Computed values

At the HSE06 level, AuTa [P4/nmm] (uniaxially strained by +1.2% along [100]) (remark: without LO-TO splitting) shows a top zone-centre optical mode of 183 cm⁻¹. At the EAM (force field) level, Ni2PtTi [Cmcm] (remark: without LO-TO splitting) shows a top zone-centre optical mode of 315 cm⁻¹. At the r2SCAN level, CuW2Ta2 [C2/m] (at the lattice parameters of Ta2W2Mo) (remark: without LO-TO splitting) shows a top zone-centre optical mode of 181 cm⁻¹. According to MACE-MPA-0 (machine-learned potential), AgCo3Ca2 [R-3m] (remark: without LO-TO splitting) has a top zone-centre optical mode of 189 cm⁻¹.